DFT results

Calculations on Ag$_{2}$GeS$_{3}$ in Cmc2$_{1}$, orthorhombic with r²SCAN yield an electron DOS mass m$_{de}$ of 0.19 m_e, a CB effective density of states at 300 K of 2.1e+18 per cm³, a splitting between the lowest and second-lowest conduction bands of 1.04 eV, an effective mass of holes of 1.2 m_e, a DOS effective mass m*$_{DOS}$ (holes) of 1.9 m_e and a N$_{v}$ at 300 K of 6.5e+19 per cm³. With r2SCAN+rVV10, we obtain for Rb$_{3}$Tl$_{3}$PbCl$_{8}$ in R$\bar{3}$m, rhombohedral an electron DOS mass m$_{de}$ of 0.60 m_e, a CB effective density of states at 300 K of 1.2e+19 per cm³, a splitting between the lowest and second-lowest conduction bands of 0.51 eV, an effective mass of holes of 10 m_e, a DOS effective mass m*$_{DOS}$ (holes) of 17 m_e and a N$_{v}$ at 300 K of 1.8e+21 per cm³.